DFT results

Q: What does ωB97M-V//ωB97X-D3(BJ) give for the gas-phase dissociation NbO(OMe)⁺ → NbO⁺ + OCH3 (remark: not checked against measurements)?
A: The dissociation energy (T = 0 K) is 4.17 eV.

Task: estimate the ωB97M-V//ωB97X-D3(BJ) result for the gas-phase dissociation LiI⁻ → Li⁻ + I (remark: not checked against measurements).
Answer: dissociation energy (T = 0 K) 3.60 eV